Simulation summary

Au2SnBr6 [Fddd] by r²SCAN+rVV10 → static dielectric constant 6.2
NaTlSe [P4/nmm] by r2SCAN meta-GGA → static dielectric constant 21.9